Simulation summary

When an O atom (bonded to 3 Hf at 1.99 to 2.16 Å; 2.7 Å from the defect's centre; 4.4 Å into the monoclinic HfO2(010) from the electrode's outer plane) at H on O's site (1.7 Å into the monoclinic HfO2(010) from the electrode's outer plane) in a stack of monoclinic HfO2(010) between Pt(111) electrodes is calculated with PBEsol ΔSCF on r²SCAN geometries (remark: atoms' shifts narrowly missed their lab check; one small model of the interface; the oxide's binding energies are probably too high), the O 1s core-electron binding energy (CEBE) from the Fermi level, with one-line calibration to experiment is 530.38 eV.
When decomposition of adsorbed IrCl(CO)₃ to adsorbed IrCl(CO)₂ and adsorbed CO on Ir(111) with 11.6 preadsorbed Al atoms per nm² (surface cell area 1.03 nm²) is calculated with rev-vdW-DF2 (remark: this method missed its lab check on clean surfaces' barriers; the surface itself rearranges; an adsorbed state may be short-lived; it may split as it lands; the search may have missed a lower arrangement of the layer; the path may rise further; only an estimate, as no saddle converged; further bonds break past the saddle), the barrier height from the adsorbed reactant to the transition state is 2.06 eV.
When the aqueous equilibrium [Ce(H2O)9]⁴⁺ + C5H7O2⁻ ⇌ [Ce(C5H7O2)(H2O)6]³⁺ + 3 H2O (ligand, in any protonation state: acetylacetonate) is calculated with PBE0-D3(BJ)/SMD//B3LYP-D4 with no outer waters (remark: the same calculation in ωB97M-V/SMD missed its lab check; the method's mean absolute error on like measurements is 10.0 log units), the log10 of the association constant at 25 °C is 30.0.
When H loss from adsorbed Co(CH₂CHCH₂)(CO)₃ to give Co(CH₂CHCH)(CO)₃* and H* on the Co/Si termination of CoSi(100) after preadsorption of 5.1 CH₃/nm² (surface cell area 1.56 nm²) is calculated with RPBE//rev-vdW-DF2, the transition-state energy relative to the gas-phase reactant is 1.55 eV and the ΔΔE_TS (covered − clean, each vs. gas phase) is 1.44 eV.